Simulation summary

Within r²SCAN, at 300 K with vibrations, Na7AuSc6O14 (P-1) is found to have a V(300 K) from r2SCAN with phonon contributions of 12.05 Å3/atom.